Within HISS, gallium on the silicon site near the interface of a-SiO2 on a-InGaZnO4 (at a depth of 1.0 Å in amorphous SiO2 from interface 2, 4-fold coordinated by O) (remark: one site in one model; shallow levels aren't counted) is found to have an energetically favored charge state with the Fermi level at the top of the valence band of amorphous InGaZnO4 of 1 e and an equilibrium charge state at EF = EC in a-InGaZnO4 of -1 e. an O vacancy with added NH near the a-Al2O3/a-InGaZnO4 interface (d_int = 0.7 Å (in a-InGaZnO4, from interface #2)) was studied in DFT-HSE06 (remark: one site in one model; shallow levels aren't counted; the passivant doesn't stay bonded at the defect; includes a wider rearrangement of the stack; a more oxidized form may be more stable; a charge that is stable in HSE06 wasn't tried in r2SCAN), where its energetically favored charge state with the Fermi level at the top of the valence band of amorphous InGaZnO4 equals 6 e.